Calculated properties

Crystal; Symmetry; Case; Theory; Remark; Result
NiSe; P42/mnm, tetragonal; (101) surface plane, slab thickness = 9.3 Å; HSE06; -; density of states within about 0.2 eV of the Fermi level 0.470 states/eV per atom
SrMgPdGe2; I-4m2; -; PBEsol; -; "density of states within about 0.2 eV of the Fermi level 0.336 states/eV per atom; shear modulus (Hill average) 43.02 GPa; Young's modulus (Hill average) 107.8 GPa; elastic constant C11 121.2 GPa; elastic constant C12 36.81 GPa; elastic constant C13 51.04 GPa"
RhSn2; -; slab model of the (101) surface, approximately 11 Å thick; HSEsol; -; density of states within about 0.2 eV of the Fermi level 0.449 states/eV per atom
AuBi; -; (10-10) film, about 12 Å thick; PBEsol; -; density of states within about 0.2 eV of the Fermi level 0.404 states/eV per atom
CoPt2Cu4; Immm, orthorhombic; (100) surface plane, slab thickness = 6.7 Å; r2SCAN; -; "density of states within about 0.2 eV of the Fermi level 0.441 states/eV per atom; spin polarisation near the Fermi level -34.36 %; largest spin moment on one atom 2.252 μB"
Ir3Sn4; R-3m; (10-11) surface, 7.1 Å film; PBEsol; doubtful; density of states within about 0.2 eV of the Fermi level 0.453 states/eV per atom
Ba2RhNi2; R-3m; -; v2-sregTM; -; density of states within about 0.2 eV of the Fermi level 0.782 states/eV per atom
ScPd; Cmcm, orthorhombic; (010) surface plane, slab thickness = 9.8 Å; MS-PBEl; -; density of states within about 0.2 eV of the Fermi level 0.692 states/eV per atom
CoCuSn2; P-6m2; (11-20) surface, 4.0 Å film; PBEsol; -; density of states within about 0.2 eV of the Fermi level 0.632 states/eV per atom
Hf2Au3Cu; P4mm; -; PBEsol; -; "density of states within about 0.2 eV of the Fermi level 0.476 states/eV per atom; shear modulus (Hill average) 39.17 GPa; Young's modulus (Hill average) 109.1 GPa; elastic constant C11 180.4 GPa; elastic constant C12 173.0 GPa; elastic constant C13 134.3 GPa"
MgSc3Zn; Cmcm, orthorhombic; -; EV93; -; density of states within about 0.2 eV of the Fermi level 1.039 states/eV per atom
Ba4In2O; I41/amd, tetragonal; (001) surface plane, slab thickness = 22.8 Å; r2SCAN; -; density of states within about 0.2 eV of the Fermi level 0.815 states/eV per atom
Au5CuSn6; P-31m; (10-10) surface, 6.4 Å film; r2SCAN; -; density of states within about 0.2 eV of the Fermi level 0.545 states/eV per atom
RuAl6Si2; P-62m, hexagonal; -; PBEsol; -; "density of states within about 0.2 eV of the Fermi level 0.290 states/eV per atom; shear modulus (Hill average) 60.49 GPa; Young's modulus (Hill average) 152.8 GPa; elastic constant C11 208.1 GPa; elastic constant C12 68.85 GPa; elastic constant C13 65.81 GPa"
Sc2Hf2Co3; R-3m; (10-11) surface, 11.2 Å film; PBEsol; -; density of states within about 0.2 eV of the Fermi level 0.693 states/eV per atom
Au5Sn4; I4/m, tetragonal; (001) surface plane, slab thickness = 8.1 Å; HSE06; doubtful; density of states within about 0.2 eV of the Fermi level 0.353 states/eV per atom
TaNiAl2; P4/mmm, tetragonal; -; vdW-DF-C09; -; "density of states within about 0.2 eV of the Fermi level 0.461 states/eV per atom; mean Fermi velocity 4.335 10⁵ m/s"
ZrNbNiP; P21/m, monoclinic; -; HSE06; -; density of states within about 0.2 eV of the Fermi level 0.570 states/eV per atom
SrPtAl2Si; I4mm, tetragonal; (100) surface plane, slab thickness = 8.4 Å; PBEsol; -; density of states within about 0.2 eV of the Fermi level 0.333 states/eV per atom
Cu3Al2; R-3m; (10-11) surface, 4.7 Å film; AM05; -; density of states within about 0.2 eV of the Fermi level 0.401 states/eV per atom
Sc5SiS4; I4/m, tetragonal; (110) surface plane, slab thickness = 11.6 Å; HSE06; -; density of states within about 0.2 eV of the Fermi level 0.422 states/eV per atom
AgAuPdSn; P3m1; (11-20) surface, 9.2 Å film; r2SCAN; -; density of states within about 0.2 eV of the Fermi level 0.339 states/eV per atom
BiMnSe3; P21/m, monoclinic; (010) surface plane, slab thickness = 5.5 Å; r2SCAN; -; "density of states within about 0.2 eV of the Fermi level 0.222 states/eV per atom; spin polarisation near the Fermi level 81.66 %; largest spin moment on one atom 3.665 μB"
Nb2RhCo; P4/mmm, tetragonal; -; OFR2; -; density of states within about 0.2 eV of the Fermi level 0.937 states/eV per atom
Hf2In5; P4/mbm; (100) surface, 15.3 Å film; optB86b-vdW; -; density of states within about 0.2 eV of the Fermi level 0.760 states/eV per atom
TiMnSb; P63/mmc, hexagonal; (11-20) surface plane, slab thickness = 6.7 Å; PBEsol; doubtful; "density of states within about 0.2 eV of the Fermi level 0.947 states/eV per atom; spin polarisation near the Fermi level -29.58 %; largest spin moment on one atom 3.358 μB"
AuCu2Zn; Pmmm; -; MVS; -; "density of states within about 0.2 eV of the Fermi level 0.258 states/eV per atom; mean Fermi velocity 10.74 10⁵ m/s"
Sc4TiIn5; P4/mmm, tetragonal; (101) surface plane, slab thickness = 9.3 Å; r2SCAN+rVV10; doubtful; "density of states within about 0.2 eV of the Fermi level 0.616 states/eV per atom; spin polarisation near the Fermi level 2.03 %; largest spin moment on one atom 0.753 μB"
NiCu; P63/mmc, hexagonal; -; WC; -; "density of states within about 0.2 eV of the Fermi level 0.895 states/eV per atom; mean Fermi velocity 3.209 10⁵ m/s"
Sr2IrN2; I4/mmm, tetragonal; -; TM; -; density of states within about 0.2 eV of the Fermi level 0.656 states/eV per atom
Rh3CuGa4; I4/mmm, tetragonal; (100) surface plane, slab thickness = 10.1 Å; PBEsol; -; density of states within about 0.2 eV of the Fermi level 0.496 states/eV per atom
AuSn2Sb; R3m, rhombohedral; -; HSE06; -; "density of states within about 0.2 eV of the Fermi level 0.436 states/eV per atom; mean Fermi velocity 9.794 10⁵ m/s"